DFT results

Compound, Symmetry, Case, Method, Highest zone-center phonon frequency of the computed cell [cm-1], Relative energy vs. Imm2 ordering [meV per atom]
In2GaAsSb2, C2, "C2 configuration, 56% heteroatomic pairs", PET-MAD-S 1.6 (machine-learned potential), 165.0, -3.079